Simulation summary

[DFT (PBEsol)] iron tetraboride (FeB4) (#58), (0 1 0) facet, slab thickness = 5.3 Å (remark: doubtful): surface energy γ = 4.06 J/m^2